Computed values

At the PBEsol+DMFT level, Si$_{\mathrm{Ge}}$ in ScFeGe [I4/mmm, No. 139] (1 of 10 replaced) shows a largest paramagnetic-state d-shell local moment at long times of 0.328 μB and a max. instantaneous d moment of 1.745 μB.
At the LDA level, the (110) surface of Mg5Pd4Ni [P4/mmm] (8.5 Å film) (remark: doubtful: it includes the strain energy of another functional's geometry) shows a surface energy of 1.55 J/m2.
According to HSE06+D3(BJ), Zn$_{\mathrm{Mo}}$ in 2H-molybdenum(IV) sulfide [P6$_3$/mmc, No. 194] (1 of 18 replaced) has a theoretical HOMO-LUMO gap of 0.000 eV, a total spin magnetic moment of the cell of 2 μB and a maximum spin magnetic moment on a single atom of 0.237 μB.
At the HSE06 level, Sb substituting for Te in CaAl2Te4 [I422] (1 in 16) (remark: doubtful) shows a theoretical widest DOS gap near the Fermi level E$_F$ of 0.857 eV.
At the PBEsol level, ordered Mg$_{0.75}$Cd$_{0.25}$B$_2$ [P6/mmm, No. 191] shows an electronic density of states near the Fermi level (within about 0.4 eV) of 0.213 states/eV per atom and a mixing enthalpy with respect to P6/mmm MgB$_2$ and P6/mmm CdB$_2$ of 3.792 meV/atom.
At the HSE06 level, N substituting for O (site 7 of 8) in Hf2ZrTiO8 [Pm] (12.5% N) shows a theoretical widest DOS gap near the Fermi level E$_F$ of 1.496 eV, a total spin magnetic moment of the cell of 1 μB and a maximum spin magnetic moment on a single atom of 0.558 μB.
At the HSE06 level, a neutral La vacancy (site 3 of 4) in La4YLuO9 [Cm] (30-atom cell) shows an average outward displacement of the defect's nearest neighbors of 0.258 Å and a maximum change in position of a host atom of 0.632 Å.
At the HSE06 level, the ordered In$_{0.2}$Ga$_{0.8}$Sb(100) surface [I$\bar{4}$, No. 82] (14.7 Å thick film) shows a mean nearest-neighbour distance of 2.698 Å, a slab thickness between the outermost nuclei of 13.76 Å and a min. internuclear distance of 2.628 Å.
At the MACE-MPA-0 (machine-learned potential) level, neutral Vac$_{\mathrm{Cu}}$ in RuPt$_2$CuAl$_2$ [P$\bar{4}$m2, No. 115] (24-atom supercell, referenced to the pure elements) (remark: doubtful: it relaxed to a cell whose proportions differ from the given one's by over 8%) shows a ΔE$_f$ of 0.81 eV.
According to r²SCAN+D3(BJ), In substituting for Pt in PtSSe [P-3m1] (1 in 8) has an a-axis length of 3.671 Å, a lattice constant c of 10.16 Å, a mean distance between the dopant and its 6 nearest neighbours of 2.631 Å and a relative change in volume per atom of -0.483 %.
At the r²SCAN+SOC level, neutral Vac$_{\mathrm{As}}$ (site 2 of 2) in La$_5$YAs$_6$ [C2/m, No. 12] (36-atom host supercell) shows an electronic density of states near the Fermi level (within about 0.4 eV) of 0.246 states/eV per atom.
At the PBEsol level, neutral Vac$_{\mathrm{S}}$ (next to 1 Al, 1 Mg and 2 Ti) in Mg$_2$Ti$_3$AlS$_8$ [R$\bar{3}$m, No. 166] (28-atom host supercell) shows an electronic density of states near the Fermi level (within about 0.4 eV) of 0.530 states/eV per atom, a spin polarization near the Fermi level of 26.51 %, a total spin magnetic moment of the cell of 4.521 μB and a maximum spin magnetic moment on a single atom of 0.605 μB.
At the r2SCAN level, a neutral In interstitial in Sr6AgIn [C2/m] (32-atom cell) shows a maximum change in position of a host atom of 2.664 Å.
At the HSE12s level, CaNi$_8$ [I4/mmm, No. 139] shows a maximum spin magnetic moment on a single atom of 0.913 μB.
According to vdW-DF-cx, the Rb$_4$Au$_2$O(010) surface [C2/m, No. 12] (8.7 Å thick film) has an electron affinity of 1.37 eV.
At the HSE06 level, the Cs$_2$PdS$_2$(010) surface [Immm, No. 71] (18.4 Å thick film) shows a theoretical E$_g$^dir of 1.798 eV.